| Compound | Symmetry | Method | CBM effective mass [m₀] |
|---|---|---|---|
| SnPbLi2Cl8 | P-1, no. 2 | r2SCAN+rVV10 | 3.70 |
| CeTlI4 | C2/m, no. 12 | r2SCAN+rVV10 | 23.00 |